{"formula": "amorphous InGaZnO4 (cooled at 270 K/ps)", "case": "O atom (bonded to 2 In, 1 Ga and 1 Zn; 3.50 Å from the defect) at an O vacancy (charge +2; the missing O was bonded to 3 In and 1 Zn; nearest metals In at 1.8 Å, Zn at 2.2 Å, In at 2.4 Å, In at 2.6 Å and Zn at 3.3 Å)", "xc": "DFT-r2SCAN", "remark": "such values missed their lab check; a learned potential made the glass; includes a lasting rearrangement of the glass", "nuclear quadrupole coupling constant C_Q of ¹⁷O [MHz]": 3.89, "electric-field-gradient (EFG) asymmetry η": 0.03}